MgPdZnZr (space group F-43m) | PBEsol | incompressibility: 115 GPa
MoRh4Ti5 (space group P4/mmm) | r2SCAN | incompressibility: 199 GPa
Ga2LaPt2 (space group P4/nmm) | HSEsol (remark: doubtful: the cell is unstable against strain in DFT) | incompressibility: 138 GPa
Br2CaClCs (space group Cmcm) | PBEsol | incompressibility: 21 GPa
PdAgSn6 (space group R-3) | PBEsol | incompressibility: 65 GPa
CuAlSiO4 (space group I-4) | r2SCAN | incompressibility: 97 GPa
antiperovskite InLa3O (space group Pm-3m) | MACE-MPA-0 (machine-learned potential) | incompressibility: 69 GPa
BaBiO6Pt (space group P312) | SevenNet-0 (machine-learned potential) | incompressibility: 81 GPa
HfO6Sr2Zr (space group P2_1/c) | SevenNet-0 (machine-learned potential) | incompressibility: 154 GPa
La6InPb2 (space group P-62m) | PET-OMat-S (machine-learned potential) | incompressibility: 37 GPa
Ac2Br2Si (space group P-3m1) | rev-vdW-DF2 | incompressibility: 25 GPa
CsRhS2 (space group R3m) | MACE-MPA-0 (machine-learned potential) | incompressibility: 65 GPa